Compound	Space group	Case	Functional	Remark	E_strain [meV per atom]	⟨σ_∥⟩ (tension positive) [GPa]
ordered Sr0.5Ba0.5HfO3	#123	(110) plane strained biaxially by +0.8%	DFT-PBE	-	1.672	2.494
Al2B3Sb5	#119	(001) plane strained biaxially by -1%	CHGNet 0.3.0 (machine-learned potential)	doubtful: it relaxed to a cell whose proportions differ from the given one's by over 8%	0.468	-0.370